We ran RPBE on rescaled PBEsol geometries on a freestanding 2.4-nm-thick (110)-oriented thin film of CoAl (space group No. 221) (12 atomic layers, 300 K, current along [001]) (remark: not checked against measurements) and found that its ballistic conductance normalised to width is 16.3 G₀/nm, its area-specific ballistic conductance G_bal/A is 0.517 ×10¹⁵ S/m², its per-area ballistic conductance ratio (G/A)/(G/A)_bulk is 1.11 and its fraction of bulk conductivity at the same constant scattering time is 0.858.
When Zn on Si's site next to Zn on Si's site in diamond cubic Si (space group Fd-3m) (charge +1, spin 1/2, about C2h symmetry, nucleus: Si with 4 Si at 2.35 to 2.36 Å, 3.79 Å from the atom with the most spin, mean of 4 alike) is calculated with r2SCAN on HSE06 geometries (remark: probably depends on the cell's size; sensitive to the k-mesh), the N↑ − N↓ in the atom's Voronoi cell is 0.017 electrons.
We ran r2SCAN on r2SCAN+rVV10 geometries on a freestanding ZrO2 membrane with (001) faces and 6 cation layers, derived from the monoclinic P21/c polymorph (with 1 × (O added as a peroxide) on each face per 27 Å² cell) (remark: not checked against measurements) and found that its γ_surf (mean of both faces, relative to the crystal and free O2 at 0 K) is 1.64 J/m2, its E − E_ref (ref.: bulk monoclinic P21/c with isolated O2 at 0 K) is 457.3 meV per cation, its adsorption energy per O atom as peroxide, relative to the bare film and O2 (negative if favorable) is 0.097 eV and its absolute electrostatic potential energy difference between the vacuum regions on either side of the slab is 0.01 eV.
We ran r2SCAN on a freestanding 1.7-nm-thick (001)-oriented thin film of TiSi2 (space group No. 70) (with a the shortest axis and c the longest, 8 atomic layers, with 5.1 H atoms/nm² adsorbed in an ordered layer on the top face, 300 K, current along [100]) (remark: not checked against measurements) and found that its ballistic conductance normalised to width is 10.4 G₀/nm, its area-specific ballistic conductance G_bal/A is 0.472 ×10¹⁵ S/m², its per-area ballistic conductance ratio (G/A)/(G/A)_bulk is 0.705, its fraction of bulk conductivity at the same constant scattering time is 0.512 and its ballistic conductance normalised by that of the bare film for the same transport direction is 0.907.
We ran CCSD(T)//PBE0-D3(BJ) on the gas-phase reaction SiF3CH3 → SiF3CH2 + H (remark: not checked against measurements) and found that its reaction enthalpy at 298 K is 429.7 kJ/mol.
When the gas-phase dissociation MoCl3(OtBu) → MoCl2(OtBu) + Cl is calculated with r2SCAN-D4//ωB97X-D3(BJ) (remark: not checked against measurements), the bond strength (BDE, 0 K) is 3.64 eV.
We ran LDA on polar orthorhombic (Pca21) HfO2 with Y on 12.5% of the cation sites and compensating vacancies on 3.12% of the O sites, with the dopants filling adjacent cation planes in turn, normal to the polar phase's a axis (stress-free, Hf28Y4O62 cell) and found that its tr(ε^S)/3 (static, relative) is 22.7, its static k value along the long a-axis at fixed strain is 19.4, its static dielectric constant along b at fixed strain is 23.0 and its static dielectric constant parallel to the polarization axis c at constant strain is 25.7.
When an isolated neutral Ta–Pt atom pair (lowest electronic state found, relative to the separate atoms) is calculated with scalar-relativistic ωB97M-V (remark: not checked against measurements), the interatomic potential energy U(r) at r = 1 Å is 289.7 eV.
We ran LAK with a full core hole on r2SCAN geometries on an O atom (neighbours Zn at 1.97 Å (which has 5 O), In at 2.06 Å (5 O), In at 2.06 Å (5 O)) in amorphous InGaZnO4 of low density (5.24 g/cm³) (defect-free, quenched sample 2, 1 eV broadening, energy scale calibrated to ZnO's measured peak) (remark: not checked against measurements; a learned potential made the glass) and found that its O K-edge absorption cross section at the 1st of 3 peaks is 0.81 Mb, its O K-edge absorption cross section at the 2nd of 3 peaks is 0.59 Mb and its σ_peak (O K-edge XAS, peak 3 of 3) is 0.37 Mb.
We ran transition-state theory on rev-vdW-DF2//r2SCAN+rVV10 on the reaction WCl5 → WCl4* + Cl* at a full inhibitor layer of bis(dimethylamino)dimethylsilane (bound by SiMe2(NMe2)2 → SiC4H12N* + C2H6N*; 1.1 per nm²), less one molecule per cell, on TiN (100), bare (1.78 nm² cell, gas at 10 Pa) (remark: not checked against measurements; its electronic state is in doubt; with estimated vibrations) and found that its Arrhenius activation energy Ea with the adsorbed state as initial state, T = 400 °C is 0.97 eV, its log10 of the rate constant from the adsorbed state in s⁻¹ at 400 °C is 6.0, its decadic logarithm of the reverse reaction rate constant, k in s⁻¹, at 400 °C is 5.3 and its log10 of the forward rate per site in s⁻¹ at 400 °C, ignoring the reverse reaction is 4.0.
We ran r2SCAN on tetragonal (P42/nmc) HfO2 with Y on 6.25% of the cation sites and Ta on 6.25% of the cation sites (clamped to the polar phase's (001) plane at 0% biaxial strain, in its own lowest orientation, one quasi-random Hf28Y2Ta2O64 cell) (remark: not checked against measurements; the tetragonal cell is distorted, and is tetragonal only on average) and found that its shortest pseudocubic lattice parameter is 5.042 Å, its middle pseudocubic lattice parameter is 5.094 Å and its longest pseudocubic lattice parameter is 5.255 Å.
We ran HSE06 on r2SCAN+rVV10 geometries on an α-In2Se3-type monolayer of Ga2S3 (at +4% biaxial strain, relaxed from a polar start, fourfold metal below and sixfold above) (remark: not checked against measurements) and found that its valence band maximum at 0.36 of the way from Γ to M relative to the upper vacuum level is -7.705 eV and its zone-center conduction-band minimum (CBM) measured from the upper-surface vacuum level is -5.358 eV.
When a rhodium-on-hafnium substitution (Rh_Hf) in monoclinic HfO2 (space group No. 14) (net spin 1 μB at charge 0 and 0 μB at charge -1) is calculated with HSE06 (remark: the host also self-traps holes; such energies were too low in their lab check), the classical (Franck-Condon) emission energy for radiative hole capture at charge -1 is 1.00 eV and the Franck-Condon photoionization energy for hole release from charge 0 is 2.63 eV.
We ran r2SCAN+rVV10 on rescaled r2SCAN geometries on one F atom captured by the Ti monovacancy in Ti2N (space group No. 136) (F next to 5 Ti and 2 N) (remark: not checked against measurements) and found that its ZPE-uncorrected E_bind(F_i–vacancy) with attraction taken as positive is 1.31 eV and its F–vacancy binding energy (relative to interstitial F, positive for attraction, with r2SCAN ZPE correction) is 1.32 eV.
When a B atom (bonded to 3 Cl, and to O of the surface) of intact adsorbed BCl3 on SiO2 (amorphous, dried, strained and exposed Si, free OH: 1.4/nm²) (coverage 0.69 per nm²) is calculated with r2SCAN+rVV10 (remark: one small patch, and a learned potential made the glass; the surface is metastable, as it has a lower form; at best metastable, as a reacted form is lower), the distance from B to its nearest bonded Cl neighbour is 1.81 Å, the longest B–Cl bond length is 1.83 Å, the B–O(surf) bond length is 1.63 Å and the height h above the top non-H atom of the adsorbate-free slab is 0.1 Å.
We ran r2SCAN+rVV10 on Li/Sc co-doped rocksalt ZnO with 25% Li and 25% Sc on the cation sites (stress-free, one quasi-random Zn24Li12Sc12O48 cell) and found that its cell volume normalized per cation site is 19.55 Å^3.
We ran PBEsol on a single Al self-diffusion hop by the vacancy mechanism in AuAl (space group No. 11) (3.43 Å jump with fractional vector 0, -1, 0, from the 2e Al site whose nearest neighbor is Au at 2.59 Å to an equivalent one, cell with β = 92°) (remark: not checked against measurements) and found that its forward hop barrier is 0.75 eV.
We ran HSE06 on a nitrogen-on-oxygen substitution (N_O) in B1 MgO (in its lowest form at each charge) (remark: the supercell may bias an open shell's anisotropy; not checked against measurements) and found that its biaxial strain coefficient of the formation energy ((001) plane, tensile strain positive) in charge state +1, Fermi energy at the valence-band maximum is -63 meV/%, its strain derivative of the defect formation energy for uniaxial stress along [110] (tensile strain positive), charge state +1, EF at the VBM, minimum over defect orientations is -54 meV/% and its strain coefficient of the formation energy (tension positive) for uniaxial loading along [110] with free lateral relaxation, most positive over orientations, charge +1, Fermi level at EV is -5 meV/%.
We ran PBEsol on perovskite SrHfO3 with 1 Ga_Hf and 1 Nb_Hf substitutions in 8 formula units (lowest arrangement found, stress-free, space group P-1, pseudocubic axes a ≤ b ≤ c) (remark: the same calculation in PBEsol on the r2SCAN+rVV10 structure missed its lab check) and found that its ε∞ along a is 4.57, its ion-clamped dielectric constant along b is 4.58 and its electronic (ion-clamped) permittivity along c is 4.55.
We ran HSE06 on a zinc-on-gallium substitution (Zn_Ga) in β-Ga2O3 (charge +1, spin 1, on the Ga site with 4 O at a mean 1.84 Å, about Cs symmetry, nucleus: Ga with 4 O at 1.82 to 1.87 Å, 3.23 Å from the atom with the most spin) and found that its CQ(⁶⁹Ga) is -23.1 MHz, its electric field gradient asymmetry parameter is 0.33, its N↑ − N↓ in the atom's Voronoi cell is -0.005 electrons, its spin-up minus spin-down s occupation in the atom's PAW sphere is -0.003 electrons, its Np↑ − Np↓ in the atom's PAW sphere is -0.005 electrons and its integrated d spin density inside the atomic PAW sphere is 0.003 electrons.
We ran a mean-field microkinetic model on optB88-vdW//rev-vdW-DF2 (worse than guessing on published processes) on thermal ALD of TiAl on Al-terminated γ-TiAl(110) from Ti(CH3CH(CH3)O)4, then AlH3(N(CH3)3) (doses: 10 Pa for 2 s then 100 Pa for 10 s, with 5 s purges) (remark: this model missed its lab check; the model has no sink for the precursor's carbon, so any that stays limits growth; saturation is unsure, as dense layers rebuild the surface; the cycles deposit an excess of the co-reactant's metal, with solid Al2O3 favoured; the co-reactant alone keeps depositing its own metal) and found that its net Al loading per cycle at T = 300 °C is 43 atoms/nm², its net Ti loading per cycle at T = 300 °C is 0.00 atoms/nm², its net Al loading per cycle at T = 400 °C is 2100 atoms/nm² and its net Ti loading per cycle at T = 400 °C is 0.00 atoms/nm².
We ran RPBE//rev-vdW-DF2 on the reaction NiCp(NO)(g) + Si2H6(g) → NiSi2(s) + 2 C2H2(g) + CO(g) + 2 H2(g) + NH3(g) (remark: this method missed its lab check, putting depositions too far uphill) and found that its electronic reaction energy ΔEr is 1.12 eV, its Gibbs reaction energy at 200 °C, all gases at 1 bar each is -1.65 eV, its Gibbs reaction energy at 300 °C, all gases at 1 bar each is -2.19 eV and its Gibbs reaction energy at 400 °C, all gases at 1 bar each is -2.74 eV.
We ran a mean-field microkinetic model on rev-vdW-DF2 (worse than guessing on published processes) on the Mo(N(CH3)2)4/purge/Si2H6/purge thermal ALD process for Mo3Si on Mo3Si(110) (Si termination) (doses: 10 Pa for 2 s then 100 Pa for 10 s, with 5 s purges) (remark: this model missed its lab check; growth from the precursor alone may be false; the model has no sink for the precursor's carbon, so any that stays limits growth; saturation is unsure, as dense layers rebuild the surface; no growth of Mo3Si, with solid C favoured; that may be false, as this functional puts deposition too far uphill; the precursor alone deposits more if its residues can form a compound; not yet steady) and found that its net Mo loading per cycle at T = 100 °C is 0.022 atoms/nm² and its net Si loading per cycle at T = 100 °C is 0.043 atoms/nm².
We ran B3LYP-D4/C-PCM with no outer waters on aqueous [Hf(C4H3O6)(OH)(H2O)3] (capped octahedral, singlet, ligand bound by 1 alcohol O and 2 carboxyl O, protonated at alcohol O; ligand, in any protonation state: L-tartrate) and found that its bond distance d(O–H) for the H with the most positive atomic charge is 0.972 Å, its ZPE correction is 436.5 kJ/mol and its ligancy of Hf is 7.